First-principles data

Within r²SCAN, Ca9Mg4Ni (P63/mmc) is found to have a bandwidth of hyperbolic dispersion of 0.00 eV, a C* (CIE L*C*h) of 5, a CIE 1976 lightness (L*) of 89.4, a red–green coordinate a* of 0.00, a b* (yellowness/blueness) of 5 and a plasma energy (minimum over polarisation directions) of 2.50 eV.

Co2Si3 (P-4c2) was studied in r²SCAN, where its bandwidth of hyperbolic dispersion equals 0.00 eV, its C* (CIE L*C*h) equals 5, its CIE 1976 lightness (L*) equals 73, its red–green coordinate a* equals 0.00, its b* (yellowness/blueness) equals 5 and its plasma energy (minimum over polarisation directions) equals 2.85 eV.

CuPt-ordered InSb0.5As0.5 (R3m) was studied in r²SCAN, where its bandwidth of hyperbolic dispersion equals 0.00 eV, its C* (CIE L*C*h) equals 4, its CIE 1976 lightness (L*) equals 68.7, its red–green coordinate a* equals 3, its b* (yellowness/blueness) equals 3 and its solar absorptance α_s (flat surface) equals 62 %.

Within r²SCAN, UNiGe (Pnma) is found to have a bandwidth of hyperbolic dispersion of 0.00 eV, a C* (CIE L*C*h) of 2, a CIE 1976 lightness (L*) of 77, a red–green coordinate a* of -1, a b* (yellowness/blueness) of 2 and a plasma energy (minimum over polarisation directions) of 0.51 eV.